{"formula": "trigonal LiHgGaF6", "sg": "P-31c, trigonal", "xc": "r2SCAN meta-GGA", "volume [Å³/atom]": 12.3}
{"formula": "tetragonal BaAgSeF", "sg": "P4/nmm, tetragonal", "xc": "r2SCAN+rVV10", "volume [Å³/atom]": 22.0}